glassy Si23.3Ge10O66.7 by r2SCAN+rVV10 (remark: a learned potential made the glass; the cells have voids) → mean Born charge of Ge 3.19 e, mean Born charge of O -1.62 e, mean Born charge of Si 3.25 e
glassy Zn14.3In11Sn9.8Al5.7O59.1 by r2SCAN with HSE06's shift (remark: a learned potential made the glass) → index of refraction at 633 nm 2.030
glassy Si17.5Al10.2Hf7.4O65 by r2SCAN+rVV10 (remark: a learned potential made the glass; this method failed its lab check; its conductivities tend to be low) → Allen–Feldman (AF) thermal conductivity at room temperature 0.747 W/m-K, thermal diffusivity α at room temperature 0.366 mm²/s
amorphous Si91Sr9 oxynitride with 60% N by r2SCAN+rVV10 (remark: a learned potential made the glass; this method failed its lab check; its conductivities tend to be low) → Allen-Feldman thermal conductivity at 100 K 0.395 W/m-K, Allen-Feldman thermal conductivity at 150 K 0.620 W/m-K, Allen-Feldman thermal conductivity at 200 K 0.794 W/m-K, Allen-Feldman thermal conductivity at 250 K 0.924 W/m-K, Allen-Feldman thermal conductivity at 400 K 1.16 W/m-K, Allen-Feldman thermal conductivity at 500 K 1.24 W/m-K